W2NbMo (#2)
functional: SevenNet-l3i5 (machine-learned potential)
enthalpy of formation: -0.08 eV per atom

SiSTe (R-3m)
functional: r²SCAN+D3(BJ)
remark: without LO-TO splitting
top zone-centre optical mode: 437 cm⁻¹

silicon tetrafluoride (SiF4) (#217)
functional: LDA
lowest optical phonon frequency at Γ (imaginary shown as negative): 131.3 cm⁻¹

titanium nitride (TiN) (#160)
functional: r²SCAN
ρ: 5.354 g cm⁻³
mean NN distance: 2.092 angstrom
a: 2.944 angstrom
unit cell dimension c: 15.34 angstrom
min. NN distance for Ti: 2.053 angstrom
experiment: TiN (Fm-3m): density = 5.43 g/cm³ (theoretical (fully dense) value)

Zn3Te2Cl2 (#199)
functional: PET-MAD-S 1.6 (machine-learned potential)
enthalpy of formation: -0.78 eV per atom

RbZnP (#129)
functional: HSE06
calculated lowest direct band-gap energy E_dir: 0.868 eV

YInSe2 (#160)
functional: PBEsol
enthalpy of formation: -1.27 eV per atom

MgZn4Se3Te2 (#160)
functional: HSE06
cell volume per atom: 26.2 Å³ per atom

Li5VO5 (C2/m)
functional: vdW-DF2
remark: without LO-TO splitting
top zone-centre optical mode: 655 cm⁻¹

Sr2AuAl (#160), at the lattice parameters of Sr2PdAl
functional: r²SCAN
mean NN distance: 2.937 angstrom
⟨d⟩ from the Au site to its 3 NNs: 2.530 angstrom

ScGaSe2Te (#44)
functional: PBEsol
cell volume per atom: 25.3 Å³ per atom

TiIrCuAl (#216)
functional: AM05
remark: without LO-TO splitting
top zone-centre optical mode: 309 cm⁻¹

NbMo (#65)
functional: PBEsol
bulk modulus: 232 GPa

Ag2PdSn (#123)
functional: r²SCAN
ρ: 10.32 g cm⁻³
mean NN distance: 2.837 angstrom
average distance d_avg from Pd to the 12 nearest atoms: 2.932 angstrom
average distance d_avg from Ag to the 12 nearest atoms: 2.932 angstrom

Mg3Te2Cl2 (#199)
functional: PBEsol
bulk modulus: 35 GPa

VInF3 (#221), -3% equibiaxial strain in (111)
functional: PBE0
cell volume per atom: 14.5 Å³ per atom

CuIn3Sb2Te2 (#115), ε_[100] = -1%, uniaxial
functional: r²SCAN
cell volume per atom: 32.6 Å³ per atom

WRe3S6Te2 (P3m1)
functional: r²SCAN
remark: doubtful: it includes the strain energy of another functional's geometry
enthalpy of formation: -0.28 eV per atom

Nb2B (R-3m), on the lattice of Zr2B
functional: vdW-DF3-opt2
average DOS within approximately ±0.2 eV of the Fermi level: 1.174 states/eV per atom

HfNbN2 (P-3m1)
functional: r²SCAN
electron-phonon resistivity at 300 K: 65.2 micro-ohm cm

Ga3In2As4Sb (#44)
functional: WC
calculated band-gap energy: 0.00 eV

ScMn2Si2 (#139)
functional: HSE06
remark: doubtful
enthalpy of formation: -0.43 eV per atom

SrAlPdGe2 (#119)
functional: PET-MAD-S 1.6 (machine-learned potential)
lowest optical phonon frequency at Γ (imaginary shown as negative): -45.19 cm⁻¹

WCoNiSi3 (#25)
functional: r²SCAN
calculated band-gap energy: 0.00 eV